Calculated properties

an O vacancy with added 2 F near the interface of amorphous Al2O3 on amorphous InGaZn4O7, 0.2 Å into the amorphous InGaZn4O7 from interface 2 by HSE06 (remark: one site in one model; shallow levels aren't counted) -> stable charge state q for any EF in the a-InGaZn4O7 gap 0.00 e
Mg-on-Zn substitutional defect near the amorphous HfO2/amorphous InGaZn4O7 heterointerface, 2.3 Å from interface 1 on the amorphous InGaZn4O7 side by TASK (remark: one site in one model; shallow levels aren't counted) -> stable charge state q for any EF in the a-InGaZn4O7 gap 0.00 e